DFT results

| Formula | Symmetry | Case | Functional | Remark | Result |
|---|---|---|---|---|---|
| Sc adatom on Al2Sc(111) (C15 phase, Al-terminated) | - | unreconstructed, termination with the lowest surface energy | PBEsol + transition-state theory with r2SCAN vibrations | the same calculation in r2SCAN missed its lab check on pure metals' adatoms | log10 of the surface-defect hopping diffusivity in cm²/s at 300 °C -17.4; log10 surface mass diffusivity δD [cm³/s], stoichiometric crystal, 100 °C -39.4; log10 surface mass diffusivity δD [cm³/s], stoichiometric crystal, 300 °C -28.7; log10 surface mass diffusivity δD [cm³/s], stoichiometric crystal, 400 °C -25.8 |
| the Si vacancy on Os/Si-terminated CsCl-type OsSi(110) | - | ideal cut | PBEsol + transition-state theory with r2SCAN vibrations | the same calculation in r2SCAN missed its lab check on pure metals' adatoms; this ideal face wouldn't be stable in equilibrium | log₁₀(D∥ / cm² s⁻¹) of the defect at 300 °C, parallel to [001] -7.6; log10 surface mass diffusivity δD [cm³/s], stoichiometric crystal, [001] direction, 100 °C -52.5; log10 surface mass diffusivity δD [cm³/s], stoichiometric crystal, [001] direction, 300 °C -37.4; log10 surface mass diffusivity δD [cm³/s], stoichiometric crystal, [001] direction, 400 °C -33.3 |
| the Al vacancy on Al/Zr-terminated L12 Zr3Al(100) | - | top atoms shifted to the lowest form found in the cut's own cell | r2SCAN + transition-state theory with r2SCAN vibrations | this method missed its lab check on pure metals' adatoms; uses lower magnetic states in which it wasn't relaxed | log10 of the surface-defect hopping diffusivity in cm²/s at 300 °C -15.7; log10 surface mass diffusivity δD [cm³/s], stoichiometric crystal, 100 °C -46.2; log10 surface mass diffusivity δD [cm³/s], stoichiometric crystal, 300 °C -33.1; log10 surface mass diffusivity δD [cm³/s], stoichiometric crystal, 400 °C -29.5 |
| Al8Mo3 | #12 | Al_Mo–V_Mo defect complex, unit cell angle β = 101° | PBEsol + transition-state theory with r2SCAN vibrations | the same calculation in r2SCAN missed its lab check on diffusion in compounds; a lower path may exist; the path runs obliquely to this direction; an unusually large prefactor, for which the harmonic approximation is untested | log₁₀ of the defect's own diffusivity parallel to c (cm²/s, not multiplied by defect concentration) at 300 °C -46.8 |
| the Al adatom on Al-terminated I4/mmm Al4Ca(112) | - | ideal cut, lowest-energy termination | PBEsol + transition-state theory with r2SCAN vibrations | the same calculation in r2SCAN missed its lab check on pure metals' adatoms | base-10 logarithm of the defect diffusion coefficient (cm²/s) across [-110] at 300 °C -8.7; log10 surface mass diffusivity δD [cm³/s], stoichiometric crystal, across [-110], 100 °C -27.6; log10 surface mass diffusivity δD [cm³/s], stoichiometric crystal, across [-110], 300 °C -21.3; log10 surface mass diffusivity δD [cm³/s], stoichiometric crystal, across [-110], 400 °C -19.6 |
| the Si adatom on Si/Zr-terminated C49 ZrSi2(001) | - | ideal cut | PBEsol + transition-state theory with r2SCAN vibrations | the same calculation in r2SCAN missed its lab check on pure metals' adatoms; this ideal face wouldn't be stable in equilibrium | log₁₀(D∥ / cm² s⁻¹) of the defect at 300 °C, parallel to [100] -5.0 |
| Al3Ni | Pnma | interstitial Ni | r2SCAN + transition-state theory with r2SCAN vibrations | this method missed its lab check on diffusion in compounds | lg D of the migrating defect in the [010] direction (b axis), D in cm² s⁻¹, 300 °C -9.5 |
| the W vacancy on bcc W(310) | - | ideal cut | r2SCAN + transition-state theory with r2SCAN vibrations | this method missed its lab check on pure metals' adatoms | base-10 logarithm of the defect diffusion coefficient (cm²/s) across [001] at 300 °C -25.5; log10 of the surface diffusivity δD_s perpendicular to [001] in cm³/s at 100 °C -50.7; log10 of the surface diffusivity δD_s perpendicular to [001] in cm³/s at 300 °C -36.1; log10 of the surface diffusivity δD_s perpendicular to [001] in cm³/s at 400 °C -32.0 |
| Nb adatom on Al/Nb-terminated D022 Al3Nb(112) | - | ideal bulk-truncated surface | r2SCAN + transition-state theory with r2SCAN vibrations | this method missed its lab check on pure metals' adatoms; its lowest form is Nb on Al's site plus Al adatom; a lower path may exist; uses lower magnetic states in which it wasn't relaxed | log₁₀(D∥ / cm² s⁻¹) of the defect at 300 °C, parallel to [11-1] -14.6; log10 surface mass diffusivity δD [cm³/s], stoichiometric crystal, [11-1] direction, 100 °C -58.9; log10 surface mass diffusivity δD [cm³/s], stoichiometric crystal, [11-1] direction, 300 °C -41.5; log10 surface mass diffusivity δD [cm³/s], stoichiometric crystal, [11-1] direction, 400 °C -36.7 |
| Al | #225 | V_Al | RPBE + transition-state theory with r2SCAN vibrations | the same calculation in r2SCAN missed its lab check on diffusion in compounds, but not in pure metals | log₁₀ of the defect's own diffusivity (cm²/s, not multiplied by defect concentration) at 300 °C -6.7 |
| Ru2Al3 | I4/mmm | Ru-Al divacancy | r2SCAN + transition-state theory with r2SCAN vibrations | this method missed its lab check on diffusion in compounds; a lower path may exist; uses lower magnetic states in which it wasn't relaxed | log₁₀ of the defect's own diffusivity parallel to c (cm²/s, not multiplied by defect concentration) at 300 °C -22.7 |
| silicon vacancy on the silicon-terminated (10-11) face of C40-type TaSi2 | - | terminating atoms displaced, lowest energy found at the periodicity of the truncated bulk | PBEsol + transition-state theory with r2SCAN vibrations | the same calculation in r2SCAN missed its lab check on pure metals' adatoms; its lowest form is 2 × Si vacancy plus Si adatom; a lower path may exist | base-10 logarithm of the defect diffusion coefficient (cm²/s) across [010] at 300 °C -13.7; log10 surface mass diffusivity δD [cm³/s], stoichiometric crystal, across [010], 100 °C -34.9; log10 surface mass diffusivity δD [cm³/s], stoichiometric crystal, across [010], 300 °C -26.1; log10 surface mass diffusivity δD [cm³/s], stoichiometric crystal, across [010], 400 °C -23.7 |
| Cu3Al | #59 | V_Al, cell chosen so that a < b | PBEsol + transition-state theory with r2SCAN vibrations | the same calculation in r2SCAN missed its lab check on diffusion in compounds; its lowest form is Cu vacancy plus Cu on Al's site | lg D of the migrating defect in the [010] direction (b axis), D in cm² s⁻¹, 300 °C -12.7 |
| HfSi | Pnma | Si on Hf's site paired with one Hf vacancy | r2SCAN + transition-state theory with r2SCAN vibrations | this method missed its lab check on diffusion in compounds; a lower path may exist | log₁₀ of the defect's own diffusivity parallel to c (cm²/s, not multiplied by defect concentration) at 300 °C -28.5 |
| single Hf vacancy at the mixed Hf/Si-terminated Hf2Si(101) surface (CuAl2 type) | - | unreconstructed, termination with the lowest surface energy | RPBE + transition-state theory with r2SCAN vibrations | the same calculation in r2SCAN missed its lab check on pure metals' adatoms; this ideal face wouldn't be stable in equilibrium; the path runs obliquely to this direction | base-10 logarithm of the defect diffusion coefficient (cm²/s) across [-1-11] at 300 °C -22.2; log10 surface mass diffusivity δD [cm³/s], stoichiometric crystal, across [-1-11], 100 °C -48.7; log10 surface mass diffusivity δD [cm³/s], stoichiometric crystal, across [-1-11], 300 °C -35.0; log10 surface mass diffusivity δD [cm³/s], stoichiometric crystal, across [-1-11], 400 °C -31.2 |
| tantalum vacancy on the Si/Ta-terminated (110) face of Ta2Si in the CuAl2 structure | - | unreconstructed, termination with the lowest surface energy | RPBE + transition-state theory with r2SCAN vibrations | the same calculation in r2SCAN missed its lab check on pure metals' adatoms; this ideal face wouldn't be stable in equilibrium | log₁₀(D∥ / cm² s⁻¹) of the defect at 300 °C, parallel to [001] -27.2 |